Simulation summary

BaRaSe2 [R-3m], on the lattice of RaSrSe2 | PET-MAD-S 1.6 (machine-learned potential) (remark: without LO-TO splitting) | ω_max(Γ) 152 cm^-1